Compound & Space group & Functional & Result & lab value \\
\hline
CuSe3O9 & Cc & r2SCAN+U & local magnetic moment on Cu 0.74 Bohr magnetons & - \\
LaCu2Ga & P63/mmc & r2SCAN & local magnetic moment on La 0.06 Bohr magnetons & - \\
BaSr19 & P4/mmm & r2SCAN & local magnetic moment on Ba 0.04 Bohr magnetons & - \\
Bi6GaO12 & R-3 & r2SCAN & local magnetic moment on Bi 0.03 Bohr magnetons & - \\
Fr3VBr6 & R-3c & r2SCAN+U+rVV10 & local magnetic moment on V 1.86 Bohr magnetons & - \\
Zr3Al & Pm-3n & r2SCAN & local magnetic moment on Zr 0.06 Bohr magnetons & - \\
MnInSn2Se5 & Cmc21 & r2SCAN+rVV10 & local magnetic moment on Mn 3.98 Bohr magnetons & - \\
VRu2Ir & Imm2 & r2SCAN & local magnetic moment on V 0.28 Bohr magnetons; local magnetic moment on Ru -0.03 Bohr magnetons & - \\
K4CdPu3O12 & Im-3m & r2SCAN & local magnetic moment on Pu 1.96 Bohr magnetons & - \\
C13H11CuN3O6 & P-1 & r2SCAN+rVV10 & local magnetic moment on Cu 0.65 Bohr magnetons & - \\
LuPa2O6 & Immm & r2SCAN & local magnetic moment on Pa 0.39 Bohr magnetons & - \\
Ti2CrCo & P4/mmm & r2SCAN & local magnetic moment on Ti -0.50 Bohr magnetons; local magnetic moment on Cr 1.63 Bohr magnetons; local magnetic moment on Co 1.11 Bohr magnetons & - \\
LiMnSc4S8 & Cm & r2SCAN & local magnetic moment on Mn 3.70 Bohr magnetons & - \\
CeTe & Pm-3m & r2SCAN+rVV10 & local magnetic moment on Ce 1.47 Bohr magnetons & CeTe (NaCl structure, Fm-3m): ordered moment 0.2 μB (for Ce) \\
K5PuO6 & C2/m & r2SCAN+U & local magnetic moment on Pu 1.30 Bohr magnetons & - \\
Y3Co8Cu & R3m & r2SCAN & local magnetic moment on Cu -0.04 Bohr magnetons & - \\
CuRh3O6 & R3 & r2SCAN & local magnetic moment on Cu 0.74 Bohr magnetons & - \\
Rb2LaCeS4 & P2/m & r2SCAN+rVV10 & local magnetic moment on Ce 1.00 Bohr magnetons & - \\
Zr6In2N & Fm-3m & r2SCAN & local magnetic moment on Zr 0.06 Bohr magnetons & - \\
Cs2ScV3F12 & R-3m & r2SCAN+U & local magnetic moment on V 2.03 Bohr magnetons & - \\
Sr6UO8 & Fm-3m & r2SCAN+U & local magnetic moment on U 1.63 Bohr magnetons & - \\
Sr3Mn2RuO9 & P-3m1 & r2SCAN+U & local magnetic moment on Mn 3.03 Bohr magnetons; local magnetic moment on Ru -1.42 Bohr magnetons & - \\
MgTiW(PO4)3 & Cc & r2SCAN+U & local magnetic moment on Ti -0.70 Bohr magnetons; local magnetic moment on W 0.91 Bohr magnetons & - \\
Ce3Al & Pm-3m & r2SCAN & local magnetic moment on Ce 1.09 Bohr magnetons; local magnetic moment on Al -0.08 Bohr magnetons & - \\